{"compound": "MnGeS3", "space_group": "P21/c", "method": "r2SCAN+rVV10", "highest phonon frequency [cm-1]": 446, "mean phonon frequency [cm-1]": 219, "Debye temperature of the mean phonon frequency [K]": 420, "widest phonon gap [cm-1]": 45, "zero point energy [meV/atom]": 40.7, "isochoric specific heat at 298 K [J/(g K)]": 0.498}
{"compound": "CuZrTiO₅", "space_group": "P2₁2₁2₁", "method": "r²SCAN", "highest phonon frequency [cm-1]": 844, "highest longitudinal phonon frequency at gamma [cm-1]": 791, "mean phonon frequency [cm-1]": 368, "Debye temperature of the mean phonon frequency [K]": 707, "widest phonon gap [cm-1]": 0, "zero point energy [meV/atom]": 68.5}
{"compound": "Sr₃Cu₂Zn₂As₄", "space_group": "P3̄m1", "method": "r²SCAN", "remark": "may be too low, without LO-TO splitting", "highest phonon frequency [cm-1]": 220}
{"compound": "BiCu₃S₄", "space_group": "I4̄2m", "method": "r²SCAN", "highest phonon frequency [cm-1]": 311, "mean phonon frequency [cm-1]": 176, "Debye temperature of the mean phonon frequency [K]": 338, "widest phonon gap [cm-1]": 64, "zero point energy [meV/atom]": 32.7, "isochoric specific heat at 298 K [J/(g K)]": 0.351}
{"compound": "Ba₂TiSeS₃", "space_group": "Immm", "method": "r2SCAN+rVV10", "remark": "has imaginary modes; may be too low, without LO-TO splitting", "highest phonon frequency [cm-1]": 406}
{"compound": "orthorhombic barium metaniobate", "space_group": "C222₁", "method": "r²SCAN", "highest phonon frequency [cm-1]": 902, "highest longitudinal phonon frequency at gamma [cm-1]": 902, "mean phonon frequency [cm-1]": 344, "Debye temperature of the mean phonon frequency [K]": 660, "widest phonon gap [cm-1]": 55, "zero point energy [meV/atom]": 64.0}
{"compound": "TlDySe₂", "space_group": "R3̄m", "method": "r2SCAN+rVV10", "highest phonon frequency [cm-1]": 200, "highest longitudinal phonon frequency at gamma [cm-1]": 200, "mean phonon frequency [cm-1]": 102, "Debye temperature of the mean phonon frequency [K]": 196, "widest phonon gap [cm-1]": 6, "zero point energy [meV/atom]": 19.0}
{"compound": "Cr₃Pt", "space_group": "Pm3̄n", "method": "r²SCAN", "highest phonon frequency [cm-1]": 280, "mean phonon frequency [cm-1]": 187, "Debye temperature of the mean phonon frequency [K]": 359, "widest phonon gap [cm-1]": 18, "zero point energy [meV/atom]": 34.8, "isochoric specific heat at 298 K [J/(g K)]": 0.264}